Simulation summary

When a neutral B interstitial in AlB2-type YB2 (space group P6/mmm) (under -1% of biaxial strain in the (0001) plane, 36-atom cell) is calculated with PBE, the electronic density of states near the Fermi level (within about 0.4 eV) is 0.312 states/eV per atom.
We ran LDA on a neutral gallium-on-cobalt antisite defect (GaCo) in Heusler Co2MnGa (cell size N_atoms = 32) and found that its electronic density of states near the Fermi level (within about 0.4 eV) is 0.678 states/eV per atom, its DOS spin polarization near EF is 52.91 %, its net magnetic moment of the simulation cell (spin only) is 32.39 μ_B and its maximum local spin moment is 2.549 μ_B.
We ran revPBE on a neutral titanium vacancy (VTi) in trigonal ZrTi2N3 (space group P-3m1) (cell size N_atoms = 24) and found that its electronic density of states near the Fermi level (within about 0.4 eV) is 0.351 states/eV per atom.
When a neutral nitrogen vacancy (VN) in rhombohedral HfZrCN (space group R3m) (cell size N_atoms = 28) is calculated with PBEsol (remark: doubtful: the average over energy may be far from the value at the Fermi level itself, and can even change the other way), the electronic density of states near the Fermi level (within about 0.4 eV) is 0.227 states/eV per atom.
We ran revPBE on D019 YAl3 (space group P6_3/mmc) and found that its electronic density of states near the Fermi level (within about 0.4 eV) is 0.331 states/eV per atom.
When monoclinic Sn6Ge3PbSi2 (space group C2) is calculated with PBEsol, the electronic density of states near the Fermi level (within about 0.4 eV) is 0.105 states/eV per atom.
We ran LDA on a neutral selenium vacancy (VSe) (site 1 of 4) in orthorhombic TaWMo2Se8 (space group Pmm2) (cell size N_atoms = 24) and found that its electronic density of states near the Fermi level (within about 0.4 eV) is 0.372 states/eV per atom.
We ran PBEsol on Ta2Nb3VN6 (space group P3) and found that its electronic density of states near the Fermi level (within about 0.4 eV) is 0.213 states/eV per atom and its formation energy referenced to the P-6 phases of Ta5VN6 and Nb5VN6 is 4.927 meV atom⁻¹.
When rhombohedral HfTaC2 (space group R-3m) is calculated with LDA, the electronic density of states near the Fermi level (within about 0.4 eV) is 0.266 states/eV per atom.
When substitutional tantalum on the niobium site (TaNb) in trigonal NbWCN (space group P3m1) (x_Ta = 25%) is calculated with SCAN, the electronic density of states near the Fermi level (within about 0.4 eV) is 0.222 states/eV per atom.
We ran revPBE on substitutional oxygen on the carbon site (OC) in monoclinic Ti2C (space group C2/m) (1 out of 12) and found that its electronic density of states near the Fermi level (within about 0.4 eV) is 0.681 states/eV per atom.
We ran RPBE on tetragonal Mo6IrCu (space group P4/mmm) and found that its electronic density of states near the Fermi level (within about 0.4 eV) is 0.843 states/eV per atom.